At the DFT (LDA) level, Mo₂SSe₃ (P3m1, No. 156) (remark: doubtful: it includes the strain energy of another functional's geometry) shows a formation energy of -0.8 eV per atom.

At the vdW-DF level, Li2FeO3 (C2/m) (-2% biaxial strain in the (001) plane) shows a net magnetic moment of 0.3 μB per atom.

According to MACE-MPA-0 (machine-learned potential), K₅Sr₂As₃ (I4/mmm, No. 139) has a lowest optical phonon at the zone centre (negative if imaginary) of 39.26 cm⁻¹.

According to B3LYP, ScGaO₃ (P6₃/mmc, No. 194) (+2% [0001] uniaxial strain) has a calculated band gap of 4.9 eV.

At the DFT (LDA) level, InGa₂Sb₃ (P3m1, No. 156) (remark: without LO-TO splitting) shows a highest zone-center phonon frequency of 219 cm⁻¹.

At the SevenNet-0 (machine-learned potential) level, Al₂PAs (R3m, No. 160) shows a volume of 22 Å³ per atom.

According to DFT (r2SCAN), SrCaPt₃O₈ (R3m, No. 160) has a mean electron effective mass of 1.58 electron masses.

At the r2SCAN+rVV10 level, Ti₄IrNi₃Si₄ (Pm, No. 6) shows a density of states within about 0.4 eV of the Fermi level of 0.566 states/eV per atom.

According to DFT (r2SCAN), HfZrSn₂S₈ (C2/m, No. 12) (+1% [010] uniaxial strain) (remark: doubtful) has a hole mass (harmonic mean over directions) of 0.776 m_e.

At the DFT (PBE) level, In₄Ga₃ScN₈ (Pm, No. 6) (using the In₄Ga₃AlN₈ cell parameters) shows a mean distance to the nearest neighbour of 2.012 Å and a mean distance from the Sc site to its 4 nearest neighbours of 2.069 Å.

At the DFT (PBE) level, Co2Ni2GeSi3 (Pm) (+0.8% biaxial strain in the (001) plane) shows a density of states within about 0.2 eV of the Fermi level of 0.377 states/eV per atom, an energy relative to the unstrained cell of 1.342 meV/atom and a mean in-plane stress, positive in tension of 2.254 GPa.

According to PBE+D3(BJ), Sn₂PtS₆ (P3̄m1, No. 164) has a shear modulus (Hill average) of 26.94 GPa, a Young's modulus (Hill average) of 66.60 GPa, an elastic constant C11 of 151.9 GPa, an elastic constant C12 of 42.19 GPa and an elastic constant C13 of 19.95 GPa.